Simulation summary

r2SCAN gives Li2TaNbO6 in R3, #146 a static dielectric constant of 36.9. r2SCAN gives HfW2O8 in C2/m, #12 (remark: relaxed again to a c axis 8% longer than its try's) a static dielectric constant of 13.8. HSE06 predicts that SrV2O6 in Pnma, #62 has a static dielectric constant of 14.8. HSE06 gives thortveitite-type Sc2Si2O7 a static dielectric constant of 9.5. r2SCAN gives HfO2 in Pca21 a static dielectric constant of 21.7. In experiments on HfO2 (orthorhombic ferroelectric, Pca21), the static permittivity is 30 (approximate value, polycrystalline film). r2SCAN, with PBEsol+U's ε∞ gives Y3U2O10 in C2/m, #12 a static dielectric constant of 73.2. r2SCAN gives Cs3Sr2H7 in I4/mmm, #139 a static dielectric constant of 10.8. r2SCAN gives Sr2Al6O11 in Pnnm, #58 a static dielectric constant of 10.7.